Computed values

When orthorhombic manganese tetrathiomolybdate (space group Cmm2) is calculated with r²SCAN + SOC, the magnetocrystalline anisotropy constant is 0.040 MJ/m³ and the MAE is 0.013 meV per magnetic atom.